Calculated properties

At the PBEsol level, Mg2ZnCdSSe3 (Cm) (2 + 2 superlattice) shows a calculated bandgap of 1.48 eV.
According to PET-MAD-S 1.6 (machine-learned potential), Ag3Cu3Ti2 (Pmm2) ((1,1) superlattice) has a Debye temperature derived from elastic moduli of 312.7 K.
According to LDA, Pb2Si5Ge5 (Pm) ((1,1) superlattice) (remark: doubtful: it includes the strain energy of another functional's geometry) has a formation enthalpy of 0.18 eV atom⁻¹.
At the SCAN level, VZn2Se2S2 (P-4) ((2,2) superlattice) (remark: doubtful: it includes the strain energy of another functional's geometry) shows a formation enthalpy of -0.75 eV atom⁻¹.
At the SevenNet-0 (machine-learned potential) level, ScCuSi (P63/mmc) shows an elastic constant C44 of 43.81 GPa, a highest Γ-point phonon frequency of the simulation cell of 308.6 cm⁻¹, an isotropic Poisson ratio (VRH) of 0.320, an aggregate compressional wave velocity VP of 5.690 km/s, a speed of sound (shear waves, polycrystal) of 2.929 km/s and a Debye temperature derived from elastic moduli of 387.8 K.
At the AM05 level, Al3Hf2 (Fdd2) (remark: doubtful: it includes the strain energy of another functional's geometry) shows a formation enthalpy of -0.44 eV atom⁻¹.
According to OFR2, Rh3Zn3Ti2 (R-3m) ((2,2) superlattice) has a calculated bandgap of 0.00 eV.
According to PBEsol, LaBrClI (P-1) ((2,2) superlattice) has a Debye temperature derived from elastic moduli of 185.8 K.